| Formula | Space group | Case | Functional | Remark | Cell volume per atom [Å³/atom] |
|---|---|---|---|---|---|
| Cd-Zr-Ni-In compound CdZrNi2In | Cmmm, No. 65 | +1% uniaxial strain along [001] | MACE-MPA-0 (machine-learned potential) | doubtful: it relaxed to a cell whose proportions differ from the given one's by over 8% | 17.5 |